ωB97M-V//r2SCAN+rVV10 predicts that the etch step *GaCl + Cl2(g) → *GaCl-Cl + Cl (on 1 N) (Cl2 splitting its Cl-Cl bond; once the site has reacted with 1 Cl2) on bare (10$\bar{1}$0) facet of GaN (0.99 nm² cell) (remark: not checked against measurements; a barrierless path may exist; a higher saddle may lie on the way; a lower path may exist; the saddle covers only a later part of the step) has a reaction barrier with respect to the path's starting point of 0.60 eV and a transition-state energy vs. reactants at infinite separation of -2.36 eV.
PBE0-D3(BJ) on r2SCAN+rVV10 geometries predicts that the reaction Si-Si + NH3 → Si-NH2 + H-Si of one molecule with one Si-Si bond in a-Si:H with C_H = 10 at.% (simulation cell: H$_{12}$Si$_{108}$) (at one 2.45 Å bond picked for a low product, with the attacked Si bonded to 1 H and 3 Si, and the leaving Si to 4 Si at angles of 109°, 119° and 122° to the bond) (remark: barely checked against measurements; a learned potential made the glass; other bonds change too; probably about 0.2 eV too low, to judge by coupled cluster on molecules; the highest of 2 saddles; includes the molecule's move from another atom, where it may react more easily) has an activation energy relative to the molecule's lowest-energy state next to the bond of 1.73 eV.
r2SCAN+rVV10 predicts that the reaction SiH3Cl(g) → SiH2Cl* + H* (dissociative adsorption) at the two atoms of one dimer (bare Ge and bare Ge) on H-terminated Ge(001)-(2×1) except at the reaction site (2.56 nm² cell) (remark: this method missed its lab check on barriers) has a transition-state energy relative to the adsorbed state of 0.40 eV, a saddle-point energy relative to the separated reactants of 0.00 eV, a reverse barrier height E$_b$,rev of 1.76 eV and an E$_a$,overall (largest energy increase from any state to a later one) of 0.40 eV.
RPBE//r2SCAN+rVV10 gives the etch step (*Si)2(*SiH)SiH + HCl(g) → (*Si)2(*SiH)SiCl + H2(g) (HCl replacing H) on Si(100)-(2×1):H with one H on each dimer atom (1.18 nm² cell) (remark: r2SCAN+rVV10 missed its lab check on barriers) a ΔE‡ relative to the adsorbed state of 1.41 eV, a transition-state energy vs. reactants at infinite separation of 1.55 eV, a reverse activation barrier relative to the adsorbed products of 2.18 eV and a highest overall barrier between any state and a later state, with the desorption step counted of 1.55 eV.
optB88-vdW//r2SCAN+rVV10 gives the reaction RuO4 → RuO4* (in which the surface's Si-N bond parts) at a full inhibitor layer of butylamine (bound by BuNH2 → C4H11N*; 1.7 per nm²) on amorphous Si3N4 with 4.3 NH2 and 4.3 NH per nm² (1.16 nm² cell) (remark: not checked against measurements; from a constrained structure, not a true saddle; its edge-sharing tetrahedra may be unusually reactive; one patch of a glass that a learned potential made; the adsorbed precursor is ionized, so this holds only at about one per cell; the slab has a lower form) a ΔE‡ (from the adsorbed state) of 4.32 eV.
ωB97M-V//r2SCAN+rVV10 gives the ligand transfer O* + SOCl2 → O-SOCl* + Cl*, which hands Cl to a top Mo atom (originally bonded to 6 O) on unmodified α-MoO$_3$(010) surface (1.29 nm² cell) (remark: not checked against measurements; a lower path may exist; the slab may be too thin) a ΔE‡ relative to the adsorbed state of 2.20 eV, a transition-state energy vs. reactants at infinite separation of 1.91 eV, a transition-state energy relative to the final state, E$_{TS}$ − E$_{FS}$ of 0.34 eV and an E$_a$,overall (largest rise from any state to a later one) of 2.20 eV.
rev-vdW-DF2//r2SCAN+rVV10 gives the etch step *AlF + *F → AlF2(g) (the Al is an adatom, and takes F from the terrace) on Al(111) with a terrace F coverage of 0.9 nm⁻² (1.10 nm² cell) (remark: not checked against measurements; the saddle may be that of another motion) a reaction barrier with respect to the path's starting point of 0.04 eV and a reverse activation barrier relative to the adsorbed products of 0.53 eV.
optB88-vdW//r2SCAN+rVV10 gives the reaction C2H5O* + H2 → EtOH + H* at a full inhibitor layer of ethanol (bound by EtOH + OH* → C2H5O* + H2O; 4.1 per nm²) on amorphous TiO2 with 4.1 OH per nm² (1.46 nm² cell) (remark: r2SCAN+rVV10 missed its lab check on layers' densities and losses; one patch of a glass that a learned potential made) a ΔE‡ (from the adsorbed state) of 1.48 eV, an E$_{TS}$ − E(separated reactants) of 1.38 eV, a final-state energy with products adsorbed, relative to reactants at infinite separation of 1.18 eV, an E(separated products) − E(separated reactants) of 1.69 eV and a desorption energy of the gaseous by-product of 0.51 eV.
r2SCAN+rVV10 predicts that the reaction O-Hf(C5H5)(NMe2)2* + O3 → O-Hf(NMe2)2(C5H5O3)* (oxidant's insertion; following O-H* + HfCp(NMe2)3 → O-Hf(C5H5)(NMe2)2* + HNMe2; the grafted Hf is bonded to two O of the surface) on hydroxylated monoclinic HfO2(-111), with 2.3 terminal OH and 2.3 bridging OH per nm² (1.31 nm² cell) (remark: not checked against measurements; a barrierless path may exist; one determinant describes ozone poorly) has a transition-state energy relative to the adsorbed state of 0.26 eV, a saddle-point energy relative to the separated reactants of -0.03 eV and a reverse barrier height E$_b$,rev of 1.15 eV.
RPBE//r2SCAN+rVV10 gives the etch step (*O)SiF3 + HCl(g) → *OH + SiClF3(g) (HCl breaking the last Si-O back bond; once the site has reacted with 2 HF) on amorphous SiO$_2$ surface with an OH density of 4.1 nm⁻² (at a site where one Si atom starts bonded to F at 1.56, F at 1.57, F at 1.57, O at 1.60 Å, 1.45 nm² cell) (remark: r2SCAN+rVV10 missed its lab check on barriers; one patch of a glass that a learned potential made; one site of one small amorphous model; the surface is metastable, as it has a lower form) a ΔE‡ relative to the adsorbed state of 1.31 eV, a transition-state energy vs. reactants at infinite separation of 1.27 eV and a reverse activation barrier relative to the adsorbed products of 1.14 eV.
rev-vdW-DF2//r2SCAN+rVV10 gives the reaction N-H* + InMe3 → N-InMe2* + CH4 (first ligand exchange) on TiN(111), with a full layer of NH in the places of the next N (0.93 nm² cell) (remark: r2SCAN+rVV10 missed its lab check on barriers) a transition-state energy relative to the adsorbed state of 0.82 eV, a saddle-point energy relative to the separated reactants of 0.29 eV, an E$_a$,rev (from adsorbed products) of 1.62 eV and an energetic span δE, max(E$_j$ − E$_i$) with state j after state i, desorption included of 0.82 eV.
rev-vdW-DF2//r2SCAN+rVV10 predicts that the ligand transfer F* + Si(CH3)4 → CH3* + SiF(CH3)3, which hands CH3 to the added Hf atom (originally bonded to 6 F) on HfF4(100) with one added HfF4 unit (1.52 nm² cell) (remark: r2SCAN+rVV10 missed its lab check on barriers) has a ΔE‡ relative to the adsorbed state of 1.46 eV, a transition-state energy vs. reactants at infinite separation of 1.15 eV, a reverse activation barrier relative to the adsorbed products of 1.22 eV and a highest overall barrier between any state and a later state, with the desorption step counted of 1.46 eV.
PBE0-D3(BJ) on r2SCAN+rVV10 geometries gives the reaction Hf-O + H2O → Hf-OH + H-O of one molecule with one Hf-O bond in HfAl$_2$O$_5$ (amorphous) (at one 2.07 Å bond picked for a low transition state, with the attacked Hf bonded to 7 O, and the leaving O to 2 Al and 1 Hf at angles of 103° and 104° to the bond) (remark: barely checked against measurements; a learned potential made the glass; other bonds change too; probably about 0.2 eV too low, to judge by coupled cluster on molecules; the search is unsure in glasses with a metal; the attacked bond doesn't fully break) an activation energy relative to the molecule's lowest-energy state next to the bond of 0.40 eV.
rev-vdW-DF2//r2SCAN+rVV10 gives the reaction C3H9Si* + H2 → C3H10Si + H* at a full inhibitor layer of chlorotrimethylsilane (bound by SiMe3Cl + H* → SiC3H9* + HCl; 2.7 per nm²) on amorphous Al$_2$O$_3$ surface with an OH density of 7.2 nm⁻² (1.11 nm² cell) (remark: r2SCAN+rVV10 missed its lab check on layers' densities and losses; one patch of a glass that a learned potential made; the slab has a lower form) a ΔE‡ (from the adsorbed state) of 2.28 eV, an E$_{TS}$ − E(separated reactants) of 2.19 eV, a final-state energy with products adsorbed, relative to reactants at infinite separation of 1.00 eV, an E(separated products) − E(separated reactants) of 1.26 eV and a desorption energy of the gaseous by-product of 0.27 eV.
optB88-vdW//r2SCAN+rVV10 gives the reaction C4H10N* → C4H9N + H* at a full inhibitor layer of butylamine (bound by BuNH2 → C4H10N* + ½ H2; 5.9 per nm²) on clean Mo(110) surface (1.54 nm² cell) (remark: r2SCAN+rVV10 missed its lab check on layers' densities and losses; a lower path may exist) an activation energy of 1.03 eV.
rev-vdW-DF2//r2SCAN+rVV10 predicts that the reaction Ge2H6(g) → Ge2H5* + H* (dissociative adsorption) at the two atoms of one dimer (bare Ge and bare Ge) on otherwise H-covered Si(001)-2×1 (2.36 nm² cell) (remark: r2SCAN+rVV10 missed its lab check on barriers) has a transition-state energy relative to the adsorbed state of 0.57 eV, a saddle-point energy relative to the separated reactants of 0.07 eV, a reverse barrier height E$_b$,rev of 1.88 eV and an E$_a$,overall (largest energy increase from any state to a later one) of 0.57 eV.
optB88-vdW//r2SCAN+rVV10 predicts that the reaction O-H* + AlMe2(OiPr) → O-AlMe(OiPr)* + CH4 (AlMe2(OiPr) = isopropoxodimethylaluminium) on Cu$_2$O(100) with bridging OH at an areal density of 5.6/nm², standing in for copper's native oxide (1.43 nm² cell) (remark: r2SCAN+rVV10 missed its lab check on barriers; includes a rearrangement of the surface) has a ΔE‡ (from the adsorbed state) of 0.66 eV.
rev-vdW-DF2//r2SCAN+rVV10 predicts that the reaction N2(g) → N2* (addition to dangling bonds; one N atom bonds to each site) at two neighbouring atoms of a step's edge (bare C and bare C) on otherwise hydrogen-terminated 4H-SiC(0001) surface with steps one bilayer high (2.62 nm² cell) (remark: r2SCAN+rVV10 missed its lab check on barriers; a spin crossing wasn't calculated; its electronic state is in doubt) has a transition-state energy relative to the adsorbed state of 0.91 eV, a saddle-point energy relative to the separated reactants of 0.79 eV, a reverse barrier relative to an intermediate state of 0.82 eV and an E$_a$,overall (largest energy increase from any state to a later one) of 0.91 eV.
r2SCAN+rVV10 gives the etch step *Mg + *OH + HBr(g) → *Mg-Br + H2O(g) (HBr turning OH into H2O; once the site has reacted with 1 HBr) on unpassivated MgO(100) surface (1.41 nm² cell) (remark: not checked against measurements; a barrierless path may exist) an intrinsic activation barrier (referenced to the adsorbed reactants) of 1.01 eV, a relative TS energy (separated reactants = 0) of 0.31 eV, an E$_a$,rev (from adsorbed products) of 0.03 eV and a maximum energy increase from any state to any later state along the reaction path, counting desorption of 1.26 eV.
optB88-vdW//r2SCAN+rVV10 gives the reaction Ru(dmpd)2 → C14H21Ru* + H* (by C-H scission; Ru(dmpd)2 = bis(2,4-dimethylpentadienyl)ruthenium) on clean (001) surface of C54-TiSi$_2$ (1.57 nm² cell) (remark: r2SCAN+rVV10 missed its lab check on barriers; a higher saddle may lie on the way; crowded by its periodic images; includes a rearrangement of the surface; other bonds change too; the adsorbed molecule has a nearly broken bond; the slab has a lower form) a ΔE‡ (from the adsorbed state) of 1.31 eV.
r2SCAN+rVV10 predicts that the reaction GeH4(g) → GeH3* + H* (dissociative adsorption; GeH3 goes to the Ge atom and H to the Si atom) at the two atoms of one dimer (bare Si and bare Ge) on Si$_{0.75}$Ge$_{0.25}$ (001) 2x1, clean, fully strained to Si, in-plane strain −1.0% (2.36 nm² cell) (remark: this method missed its lab check on barriers; one random arrangement of the alloy; other bonds change too) has a transition-state energy relative to the adsorbed state of 0.42 eV, a saddle-point energy relative to the separated reactants of -0.07 eV and an E$_a$,overall (largest energy increase from any state to a later one) of 0.42 eV.
rev-vdW-DF2//r2SCAN+rVV10 gives the reaction Si2H6(g) → Si2H5* + H* (dissociative adsorption; Si2H5 goes to the Ge atom and H to the Ga atom) at the two atoms of one dimer (bare Ge and bare Ga) on clean Ge(001)-2×1 (2.56 nm² cell) (remark: r2SCAN+rVV10 missed its lab check on barriers) a transition-state energy relative to the adsorbed state of 0.72 eV, a saddle-point energy relative to the separated reactants of 0.26 eV, a reverse barrier height E$_b$,rev of 1.16 eV and an E$_a$,overall (largest energy increase from any state to a later one) of 0.72 eV.
r2SCAN+rVV10 predicts that the etch step XeF2(g) → F (on 3 Ru) + XeF (on 2 Ru) (XeF2 breaking its Xe-F bond) on clean Ru(0001) surface (1.01 nm² cell) (remark: not checked against measurements; no saddle was found) has a reaction barrier with respect to the path's starting point of 0.00 eV.